First-principles data

When Bi4Sb2Te9 (C2/m) is calculated with PBE+D3(BJ), the lattice parameter along the a axis is 22.59 Å, the b-axis lattice constant is 4.346 Å, the c-axis lattice parameter is 10.38 Å, the crystal density is 7.483 g cm⁻³, the mean NN distance is 3.060 Å and the lattice parameter β (conventional cell) is 103.9 °.
When the (001) facet of GeSiN2O (P21) (4.8 Å film) is calculated with HSE06 hybrid DFT, the EA is 3.49 eV.
We ran r2SCANh on HfSnO4 (P21/m) and found that its computed energy gap is 4.49 eV.
We ran optB88-vdW on the (100) facet of hafnium germanate (Cmmm) (13.1 Å film) (remark: doubtful: it includes the strain energy of another functional's geometry) and found that its γ_surf is 1.06 J/m².